Sc4AsSe3 [I4/mmm] by r2SCAN meta-GGA -> E<sub>surf</sub> for the lowest-energy termination of the most easily formed face 0.48 J/m^2, work function of the most stable termination of the lowest-energy surface 2.97 eV
CaY2AlO5Cl [P4/nmm] by a learned potential, on slabs that it relaxed and DFT didn't -> weighted surface energy ⟨γ⟩ from the Wulff construction (slabs optimised with an ML potential, not with DFT) 0.40 J/m^2, percentage area of the dominant form in the equilibrium habit, from slabs optimised with a machine-learned interatomic potential and not DFT 75 %, flatness of the Wulff construction from slabs optimized with a machine-learned interatomic potential and not with DFT 6.38, elongation of the equilibrium crystal shape from slabs relaxed with a machine-learned potential rather than DFT 1, equilibrium morphology sphericity (slabs optimised by ML potential, not by DFT) 0.55
rhombohedral Ru<sub>3</sub>Pt [#166] by r2SCAN meta-GGA -> crystallographic density D<sub>x</sub> 14.80 g/cm3, ΔE vs. competing phases 53 meV/atom, cohesive energy of the solid 6.11 eV atom⁻¹, density of states at the Fermi level 1.03 per eV per atom
tetragonal Pt<sub>4</sub>Cu<sub>4</sub>Al [#139] by r2SCAN meta-GGA -> mean atomic volume 13.6 Å^3/atom